First-principles data

r2SCAN predicts that V5Se4 (C2/m) has a mean coefficient of linear thermal expansion at 100 K of 8.0 ppm/K, a mean coefficient of linear thermal expansion at 200 K of 12.0 ppm/K, a mean coefficient of linear thermal expansion at 300 K of 13.1 ppm/K, a mean coefficient of linear thermal expansion at 400 K of 13.5 ppm/K, a mean coefficient of linear thermal expansion at 500 K of 13.7 ppm/K and a mean coefficient of linear thermal expansion at 700 K of 13.8 ppm/K.